DFT results

crystal & system & theory & Ge 4s character of the added electron's orbital in the geometry-optimised anion [%] & Cl 3p character of the added electron's orbital in the geometry-optimised anion [%] & Ge 4p character of the added electron's orbital in the geometry-optimised anion [%] & F 2p character of the added electron's orbital in the geometry-optimised anion [%] & √⟨r²⟩ of the excess-electron orbital at the anion's equilibrium structure [Å] \\
\hline
gaseous GeF2Cl & name: chlorodifluorogermyl radical & ωB97M-V//ωB97X-D3(BJ) & 33 & 26 & 21 & 18 & 1.9 \\